Computed values

compound	space group	system	method	remark	isotropic part of the ¹³⁹La hyperfine tensor [MHz]	anisotropic ¹³⁹La hyperfine coupling constant b (A∥ = a + 2b) [MHz]
hexagonal La2O3	P-3m1, no. 164	hydrogen–zirconium complex (H(i)–Zr(La)), charge +1, spin 1/2, about C1 symmetry, nucleus: La with 7 O at 2.33 to 2.94 Å and 1 H at 2.71 Å, 2.71 Å from the atom with the most spin	HSE06	hardly checked against measurements for such a metal; this charge is never the stable one; the isotropic part lacks core polarization	43.6	6.96